Simulation summary

LiInO (P4/mmm, No. 123) was studied in PET-MAD-S 1.6 (machine-learned potential), where its lowest zone-center optical phonon frequency (negative if imaginary) equals 144.8 cm^-1.

Fe9Cr3O16 (Pmm2, No. 25) was studied in PBE+U, where its lattice parameter along the a axis equals 6.262 Å, its unit-cell edge length b equals 6.273 Å and its cell parameter along the c axis equals 8.126 Å.

BiIn2Ni6Sb (Pmm2, No. 25) (biaxial ε∥ = -0.5%, (100) plane) was studied in PET-OMat-S (machine-learned potential), where its V/N equals 16.2 Å^3/atom.

PdTa2S6 (C2/m, No. 12) was studied in DFT (PBEsol) (remark: doubtful: it includes the strain energy of another functional's geometry), where its formation energy equals -0.91 eV atom⁻¹.

Within PBE+D3(BJ), aluminum monosulfide (AlS) (P6_3mc, No. 186) is found to have a lowest zone-center optical phonon frequency (negative if imaginary) of 19.15 cm^-1, an average high-frequency dielectric constant of 5.999, a zero-frequency electronic refractive index (directional average) of 2.449 and a signed birefringence (nε − nω) of -0.342.

Within DFT (PBEsol), nitratine (sodium nitrate) (biaxial ε∥ = -2.4%, (0001) plane) is found to have a ΔE vs. the undeformed cell of 3.395 meV atom⁻¹ and an average in-plane normal stress (+ tensile, − compressive) of -1.609 GPa.

A sheet of SnZrS4 (+2.4% in-plane uniaxial strain perpendicular to the shortest lattice vector) was studied in DFT (PBEsol), where its ΔE vs. the undeformed cell equals 3.358 meV atom⁻¹ and its 2D uniaxial stress σ (positive in tension) equals 1.292 N/m.

MoTaVC3 (P3m1, No. 156) was studied in DFT (PBEsol), where its theoretical density equals 10.08 g/cm³, its average nearest-neighbor distance equals 2.139 Å, its lattice parameter along the a axis equals 3.053 Å, its cell parameter along the c axis equals 7.427 Å and its mean distance d_avg of the 6 nearest atoms from the Mo site equals 2.169 Å.

Within PET-MAD-S 1.6 (machine-learned potential), ordered PbS0.5Se0.5 (P4/nmm, No. 129) (+1.5% equibiaxial strain in (001), other strain components zero) is found to have a ΔE vs. the undeformed cell of 5.165 meV atom⁻¹ and an average in-plane normal stress (+ tensile, − compressive) of 1.876 GPa.

L12 PtCo3 (P = 15 GPa) was studied in DFT-LDA, where its mean density of states in a window of roughly ±0.2 eV centred on EF equals 1.296 states/eV per atom, its average Fermi velocity equals 3.261 10⁵ m/s, its spin polarization near the Fermi level equals -41.01 % and its largest atomic spin magnetic moment equals 1.553 Bohr magnetons.

Within DFT (PBEsol), Ti3VO8 (C2/m) (+1.5% biaxial strain in the (100) plane) is found to have a largest atomic spin magnetic moment of 0.683 Bohr magnetons, a ΔE vs. the undeformed cell of 4.516 meV atom⁻¹ and an average in-plane normal stress (+ tensile, − compressive) of 4.791 GPa.

Within DFT-LDA, cobalt monoxide (CoO) (R-3m, No. 166) is found to have a mean density of states in a window of roughly ±0.4 eV centred on EF of 0.992 states/eV per atom and a largest atomic spin magnetic moment of 2.296 Bohr magnetons. In the lab, CoO (NaCl type, Fm-3m) shows an ordered moment of 3.8 μB (for Co, extrapolated to 0 K).

ordered Sc0.8Al0.2N (R-3m, No. 166) was studied in DFT (PBEsol), where its lattice parameter along the a axis equals 3.113 Å, its cell parameter along the c axis equals 37.96 Å, its theoretical density equals 4.330 g/cm³ and its average nearest-neighbor distance equals 2.188 Å.

Within PET-OMat-S (machine-learned potential), In6AlSb2As5 (Cm) is found to have a lowest zone-center optical phonon frequency (negative if imaginary) of 35.13 cm^-1.

Within PET-OMat-S (machine-learned potential), Hf6TaSi7 (C2/m) (remark: without LO-TO splitting) is found to have a highest-frequency Γ mode without LO–TO splitting of 354 cm^-1.

HfSnO4 (Cmmm) was studied in GW (G0W0 from PBE), where its computed band gap Eg equals 3.92 eV.